First-principles data

compound  space group  system  theory  remark  result
β-Si3N4(0001) with 6.0 NH2 and 6.0 NH per nm²  -  band of the C-C stretch of CH3 bonded to C (mixed with the rock of CH3 bonded to C; bend of CH bonded to two C and Ru; one mode per cell) at the reacting site after the step N-H* + Ru(EtCp)(dmpd) → N-Ru(EtCp)* + Hdmpd (dmpd = 2,4-dimethylpentadienyl), 1.5 nm² cell  DFT (PBEsol)  not checked against measurements; the product may have lower forms  infrared intensity (per cell, field normal to the surface) 2.0 km/mol
Si dangling bond backed by two Si and one O, with the dangling-bond Si swapped for B, near the SiO₂ interface on Si(001)  -  d_int = 1.3 Å (in Si, from interface #1)  HSE06 hybrid DFT  one site in one model  net spin moment (charge state 0) 0.00 μB; length of the B atom's shortest bond, to O (charge state 0) 1.344 Å; intrinsic atomic orbital (IAO) charge of the B atom (charge state 0) 0.04 e
monoclinic HfO2  P21/c  vacancy of Hf next to interstitial H, net spin 0 μB at charge +1 and 1 μB at charge 0, in a metastable form at charge +1  HSE06 hybrid DFT  may be a broken-symmetry spin state; such energies were too low in their lab check  vertical emission energy if radiative (electron capture at charge +1) 4.38 eV
CHF₃ adsorbed on hydroxylated β-Ga₂O₃(010) with 5.8 terminal OH and 5.8 bridging OH per nm²  -  0.73 intact molecules per nm²  r2SCAN+rVV10  -  shortest nonbonded distance from adsorbate F to surface Ga 2.55 Å; largest change in C-F bond length on adsorption 0.034 Å; largest change in C-H bond length on adsorption -0.001 Å
H transfer from adsorbed HCOOH to the surface, leaving adsorbed COOH, on Rh(111) already bearing 1.9 MeCp ligands per square nanometer  -  simulation cell of 1.57 nm² in the surface plane  harmonic transition-state theory on rev-vdW-DF2  this method missed its lab check on clean surfaces' barriers; any barrier to entering the layer is left out  log10 of the reaction probability per collision from the gas (300 °C, if the layer doesn't block it) -1.4
C(CH₃)(SiH₂)CHCHCHCH ring adsorbed on the silicon-terminated (210) face of HfSi (axes ordered b < c < a)  -  -  rev-vdW-DF2  -  shortest bond from adsorbate Si to surface Si 2.74 Å; shortest bond from adsorbate Si to surface Hf 2.74 Å; shortest bond from adsorbate H to surface Hf 2.10 Å; shortest bond from adsorbate C to surface Si 1.94 Å; shortest bond from adsorbate C to surface Hf 2.42 Å; longest C-C bond length within the adsorbate 1.54 Å
transition state of the gas-phase ligand exchange SiH(N(CH3)2)3 + SiH2Cl2 → SiHCl(N(CH3)2)2 + SiH2ClN(CH3)2  -  singlet reaction channel  ωB97X-D3(BJ)  -  magnitude of the imaginary frequency 61 cm-1; total Hirshfeld charge on the first reactant's atoms 0.08 e
Mn_Mo–H_ad complex in free-standing monolayer 2H-MoSe₂  -  -  dielectric-dependent range-separated hybrid r2SCAN  -  most stable charge with Fermi level in mid gap 0.00 e; highest stable charge 1 e; lowest stable charge -1 e
bare GaAs(111)B surface in its (2×2) phase  -  reaction H2S(g) → SH* + H* (dissociative adsorption) at two atoms of one trimer (bare As and bare As), 1.66 nm² slab cell  RPBE//r2SCAN+rVV10  not checked against measurements  adsorption energy before reaction (negative if bound) 0.03 eV
boron-doped diamond (Fd-3m, 0.781% of C sites substituted, 1.4×10²¹ cm⁻³)  -  periodic neutral impurities, r2SCAN lattice of the undoped host, spin-orbit coupling neglected  LAK on r2SCAN geometries  not checked against measurements  dopant scattering potential for holes (rms matrix element times cell volume, between states 0.76 Å⁻¹ apart and 0.51 eV from the band edge) 22 eV Å³
Ge  Fd-3m  interstitial Ti at the 30° Shockley partial, Burgers vector 1/6⟨112⟩, line along ⟨110⟩, glide plane (111), core structure: glide set, with its core atoms paired along the line, one defect per 16.1 Å of line  r2SCAN meta-GGA  this method missed its lab check in Si  binding energy to the dislocation (positive if they attract, Fermi level 0.09 eV above the valence band) 0.33 eV; binding energy to the dislocation (positive if they attract, Fermi level 0.23 eV above the valence band) 0.33 eV
TiN(111), with a full layer of NH in the places of the next N  -  Cl atom (bonded to Al; accepting 2 H bonds from N; one of 3 alike) of intact adsorbed AlCl3, coverage 1.08 per nm²  r2SCAN ΔSCF on r2SCAN+rVV10 geometries  its lab check passed, but had no case like this; an idealized termination; a bond of the surface opens  core-level Cl 2p3/2 binding energy (from the Fermi level, calibrated to one measured line) 199.19 eV
clean Pd(111)  -  C atom (in CH3; bonded to 3 H, and to Pd of the surface) of the adsorbed product of the step AlMe3 → AlMe2* + Me*, adsorbate coverage of 0.95 per nm²  r2SCAN ΔSCF on r2SCAN+rVV10 geometries  not checked against measurements; the product may have lower forms  core-level C 1s binding-energy shift (relative to C bonded to 3 H and Al in gaseous AlMe3, after adding the adsorbate-free surface's work function) -1.23 eV; initial-state part of the C 1s shift (relative to C bonded to 3 H and Al in gaseous AlMe3, after adding the adsorbate-free surface's work function) 2.12 eV; final-state (screening) part of the C 1s shift (relative to C bonded to 3 H and Al in gaseous AlMe3, after adding the adsorbate-free surface's work function) -3.35 eV
Ni₂Al₃  P3̄m1, #164  Co diffusion by exchange with a vacancy, Al-substitutional, in a pair with V_Al, rich limits at Δμ_i = 0 or zero vacancy formation energy, whichever is reached first, without other compounds  RPBE on r2SCAN geometries  the same calculation in r2SCAN missed its lab check; an upper bound; diffusion in real samples may be far faster  activation energy of diffusion with equilibrium vacancies (Ni-rich) 2.50 eV; activation energy of diffusion with equilibrium vacancies (Al-rich) 3.49 eV
B4 zinc monoxide  -  S–Na defect pair (S_O–Na_Zn), charge +3, C1 but nearly Cs symmetry, local vibrational mode: the 3rd highest of 6 found about its light atoms, mostly of atoms other than the defect's S, in a phonon gap  PBEsol at r2SCAN's lattice  its lab check passed, but had no case like this; further local modes may be missing  harmonic wavenumber 332 cm-1
a-InGaZnO (In:Ga:Zn = 3:2:1)  -  Ga atom (with a share of the trapped electrons; neighbours O at 1.88, 1.91 and 1.93 Å; nearest metal In at 2.96 Å; 1.59 Å from the defect) at an O vacancy (charge 0; the missing O was bonded to 3 In and 1 Ga; nearest metals Ga at 1.6 Å, In at 2.0 Å, In at 2.6 Å, In at 2.6 Å and In at 3.6 Å)  r2SCAN meta-GGA  a learned potential made the glass  gain of s electrons in the atom's sphere (relative to the same atom without the defect) 0.09
amorphous In-Ga oxide (In:Ga = 3:1)  -  In atom (bonded to 5 O; 3.96 Å from the defect) at an O vacancy (charge +2; the missing O was bonded to 3 In and 1 Ga; nearest metals In at 1.9 Å, In at 2.2 Å, Ga at 2.4 Å, In at 2.6 Å and In at 3.3 Å)  LAK on r2SCAN geometries  such values missed their lab check, which had only other elements; a learned potential made the glass  quadrupole coupling C_Q of ¹¹⁵In 192 MHz
gaseous SbH2(NMe2)  -  name: (dimethylamido)dihydridoantimony  G0W0@ωB97X-D3(BJ)//ωB97X-D3(BJ)  not checked against measurements  binding energy of occupied level 2 (counted from the highest, with levels of like energy grouped) 9.5 eV; binding energy of occupied level 3 (counted from the highest, with levels of like energy grouped) 11.8 eV; binding energy of occupied level 4 (counted from the highest, with levels of like energy grouped) 12.2 eV; binding energy of occupied level 5 (counted from the highest, with levels of like energy grouped) 13.1 eV; binding energy of occupied level 6 (counted from the highest, with levels of like energy grouped) 14.0 eV; binding energy of occupied level 7 (counted from the highest, with levels of like energy grouped) 15.2 eV
regular Ge-Ge bond near the GeO₂/Ge(001) interface with 2 F atoms added  -  d_int = 1.1 Å (in Ge, from interface #1)  TASK  one site in one model; shallow levels aren't counted  stable charge across the gap of Ge 0.00 e
SiH₃N(CH₃)₂ adsorbed on Ni/Si-terminated NiSi(111) precovered with 0.6 iPr-dad per nm²  -  1.54 nm² cell, iPr-dad: 1,4-diisopropyl-1,4-diazabutadiene  r2SCAN+rVV10//rev-vdW-DF2  the same calculation in rev-vdW-DF2 missed its lab check on clean surfaces; an adsorbed state may be short-lived  adsorption energy (negative if bound) -1.53 eV
gaseous Sn(acac)  -  name: (acetylacetonato)tin  binary-encounter-Bethe (BEB) theory on G0W0 levels//ωB97X-D3(BJ)  this method missed its lab check  peak total electron-impact ionization cross section 20.2 Å²
product complex of the gas-phase protolysis InCp + PH3 → In(PH2) + CpH  -  2S+1 = 1  r2SCAN-D4//ωB97X-D3(BJ)  not checked against measurements  enthalpy at 298 K relative to the separated reactants 70.9 kJ/mol
2×1-reconstructed (100) face of silicon with one hydrogen atom chemisorbed on every dimer atom  -  band of the rock of CH3 bonded to C (the lower in wavenumber of 2 such; 2 modes per cell) at the reacting site after the step Si-H* + Hf(MeCp)2Me(OMe) → Si-Hf(MeCp)2(OMe)* + CH4, lateral cell size 1.2 nm²  r2SCAN+rVV10  not checked against measurements; the product may have lower forms  infrared intensity (per cell, field normal to the surface) 0.5 km/mol
the aqueous cleavage of the Si-N bond of SiF3-N(CH3)SiH3 (a cluster model of SiCN) by H3PO4  -  3 further explicit waters, etchant at 1 mol/L, associative path  ωB97M-V/SMD//B3LYP-D4  this method missed its lab check  Gibbs energy of the reactant complex relative to the separated reactants (25 °C) 30.1 kJ/mol; Gibbs energy of the first transition state relative to the separated reactants (Si-O forms, 25 °C) 35.5 kJ/mol; Gibbs energy of the first intermediate relative to the separated reactants (adduct, 25 °C) 18.1 kJ/mol; Gibbs energy of the second transition state relative to the separated reactants (H transfer, 25 °C) 32.7 kJ/mol; Gibbs energy of the second intermediate relative to the separated reactants (adduct, 25 °C) -15.0 kJ/mol; Gibbs energy of the third transition state relative to the separated reactants (Si-O forms, 25 °C) 7.4 kJ/mol